First-principles data

With GGA-PBEsol, we obtain for PbZrSrBaO6 (#216) a mass density of 6.937 g/cm³, an avg. NN distance r_NN of 2.251 Å, a lattice parameter along the a axis of 8.401 Å and a mean distance d_avg of the 6 nearest atoms from the Pb site of 2.139 Å.

With SevenNet-0 (machine-learned potential), we obtain for Cd7HgTe8 (Cm) a lowest optical phonon frequency at Γ (imaginary shown as negative) of 26.07 1/cm.

Calculations on AlGaInP3 (#8) (+0.5% [010] uniaxial strain) with GLLB-SC yield a calculated electronic band gap of 2.64 eV.

With GGA-PBE, we obtain for CuPt-ordered Ga2AsSb (R3m) (-3% uniaxial strain along [1-100], other dimensions held) an avg. NN distance r_NN of 2.515 Å, a minimum first-shell coordination distance d_min of Ga of 2.475 Å and a d_max from Ga to its first coordination shell of 2.675 Å.